Computed values

Crystal & System & Theory & Remark & ⁶⁷Zn NQCC (C_Q) [MHz] & Asymmetry η$_Q$ of the quadrupole coupling tensor \\
\hline
amorphous InGaZnO4 (cooled at 3 K/ps) & Zn atom (bonded to 4 O; 3.64 Å from the defect) at an O vacancy holding one H (charge -1; as H on metal; the missing O was bonded to 2 In and 1 Zn; nearest metals In at 1.8 Å, In at 1.8 Å, Zn at 2.0 Å, Ga at 3.0 Å and Ga at 3.4 Å) & DFT (r2SCAN) & such values missed their lab check; a learned potential made the glass; metals trap two of the electrons, and in HSE06 such forms are almost never as stable as charge +1 & 30.3 & 0.89 \\